Task: estimate the r2SCAN+rVV10 result for triclinic C18H14ClN3 in P-1.
Answer: mean Bader basin volume (C) 10.3 Å³, mean Bader basin volume (H) 6.4 Å³, mean Bader basin volume (N) 13.2 Å³ and mean Bader basin volume (Cl) 31.4 Å³

Q: What does r2SCAN give for Sc10Ge3Sb3 in P-62m?
A: The mean Bader basin volume (Sc) is 13.9 Å³, the mean Bader basin volume (Ge) is 32.5 Å³ and the mean Bader basin volume (Sb) is 35.7 Å³.

Q: What does r2SCAN+U give for orthorhombic Ni3CuO4 in Cmmm?
A: The mean Bader basin volume (Cu) is 8.6 Å³, the mean Bader basin volume (Ni) is 8.4 Å³ and the mean Bader basin volume (O) is 10.1 Å³.

Q: What does r2SCAN give for CuGaZrSe3 in Cmcm?
A: The mean Bader basin volume (Cu) is 13.2 Å³, the mean Bader basin volume (Ga) is 21.3 Å³, the mean Bader basin volume (Zr) is 13.5 Å³ and the mean Bader basin volume (Se) is 28.2 Å³.

Task: estimate the r2SCAN result for tetragonal Ga5Ag in P4/mmm.
Answer: mean Bader basin volume (Ag) 18.3 Å³ and mean Bader basin volume (Ga) 17.3 Å³

Q: What does r2SCAN give for orthorhombic Mn4Hf3P4 in Immm?
A: The mean Bader basin volume (Hf) is 13.1 Å³, the mean Bader basin volume (Mn) is 11.3 Å³ and the mean Bader basin volume (P) is 17.9 Å³.

Q: What does r2SCAN give for tetragonal Al5CoZr in P4/mmm?
A: The mean Bader basin volume (Zr) is 15.9 Å³, the mean Bader basin volume (Co) is 30.1 Å³ and the mean Bader basin volume (Al) is 13.1 Å³.

Task: estimate the r2SCAN+rVV10 result for C28H16Cd2N4O8 in P-1.
Answer: mean Bader basin volume (N) 13.3 Å³, mean Bader basin volume (H) 6.1 Å³, mean Bader basin volume (Cd) 16.1 Å³, mean Bader basin volume (C) 9.7 Å³ and mean Bader basin volume (O) 16.5 Å³

Q: What does r2SCAN give for tetragonal Pt3LaAs in P4/nmm?
A: The mean Bader basin volume (La) is 19.9 Å³, the mean Bader basin volume (Pt) is 20.4 Å³ and the mean Bader basin volume (As) is 15.6 Å³.

Q: What does r2SCAN+U give for gamma-UNa2F6?
A: The mean Bader basin volume (Na) is 8.3 Å³, the mean Bader basin volume (U) is 16.2 Å³ and the mean Bader basin volume (F) is 15.2 Å³.

Task: estimate the r2SCAN+U+rVV10 result for rhombohedral NiTeF2 in R-3m.
Answer: mean Bader basin volume (Ni) 9.5 Å³, mean Bader basin volume (Te) 36.1 Å³ and mean Bader basin volume (F) 14.4 Å³

Task: estimate the r2SCAN result for rhombohedral PtRu in R-3m.
Answer: mean Bader basin volume (Ru) 13.3 Å³ and mean Bader basin volume (Pt) 15.6 Å³

Q: What does r2SCAN give for tetragonal ZnLaAs2 in P4/nmm?
A: The mean Bader basin volume (La) is 22.4 Å³, the mean Bader basin volume (Zn) is 14.4 Å³ and the mean Bader basin volume (As) is 26.2 Å³.

Task: estimate the r2SCAN result for CaIrO3-type MgGeO3.
Answer: mean Bader basin volume (Mg) 4.7 Å³, mean Bader basin volume (Ge) 6.0 Å³ and mean Bader basin volume (O) 11.6 Å³

Q: What does r2SCAN give for monoclinic AlZn3Ba2 in Cm?
A: The mean Bader basin volume (Ba) is 30.1 Å³, the mean Bader basin volume (Zn) is 27.1 Å³ and the mean Bader basin volume (Al) is 23.2 Å³.

Q: What does r2SCAN give for ZrTi4Se8 in R-3m?
A: The mean Bader basin volume (Zr) is 13.6 Å³, the mean Bader basin volume (Ti) is 10.2 Å³ and the mean Bader basin volume (Se) is 28.8 Å³.

Q: What does r2SCAN give for tetragonal ZnAgBaGe2 in I-4m2?
A: The mean Bader basin volume (Ba) is 25.6 Å³, the mean Bader basin volume (Ag) is 21.5 Å³, the mean Bader basin volume (Zn) is 17.3 Å³ and the mean Bader basin volume (Ge) is 23.6 Å³.

Task: estimate the r2SCAN+rVV10 result for monoclinic C14H14I2N2O2Pt in P2_1/c.
Answer: mean Bader basin volume (N) 11.7 Å³, mean Bader basin volume (H) 6.2 Å³, mean Bader basin volume (Pt) 22.7 Å³, mean Bader basin volume (C) 9.8 Å³, mean Bader basin volume (O) 18.5 Å³ and mean Bader basin volume (I) 46.6 Å³

Q: What does r2SCAN give for monoclinic UCsO3F in P2_1/m?
A: The mean Bader basin volume (Cs) is 34.4 Å³, the mean Bader basin volume (U) is 15.1 Å³, the mean Bader basin volume (O) is 15.9 Å³ and the mean Bader basin volume (F) is 16.9 Å³.

Q: What does r2SCAN give for orthorhombic Pt3Ta in Pmmn?
A: The mean Bader basin volume (Ta) is 11.7 Å³ and the mean Bader basin volume (Pt) is 16.9 Å³.

Task: estimate the r2SCAN result for cubic GaZnMgCa in F-43m.
Answer: mean Bader basin volume (Ca) 13.7 Å³, mean Bader basin volume (Mg) 7.5 Å³, mean Bader basin volume (Zn) 27.9 Å³ and mean Bader basin volume (Ga) 33.1 Å³

Task: estimate the r2SCAN+rVV10 result for monoclinic PtSeO3 in P2_1/m.
Answer: mean Bader basin volume (Pt) 20.7 Å³, mean Bader basin volume (Se) 14.8 Å³ and mean Bader basin volume (O) 12.4 Å³

Q: What does r2SCAN+U give for triclinic HgCr2P4O14 in P-1?
A: The mean Bader basin volume (Hg) is 21.4 Å³, the mean Bader basin volume (Cr) is 7.6 Å³, the mean Bader basin volume (P) is 2.8 Å³ and the mean Bader basin volume (O) is 14.6 Å³.

Q: What does r2SCAN give for Au3GeSb2 in I4/mmm?
A: The mean Bader basin volume (Au) is 23.8 Å³, the mean Bader basin volume (Ge) is 18.0 Å³ and the mean Bader basin volume (Sb) is 21.9 Å³.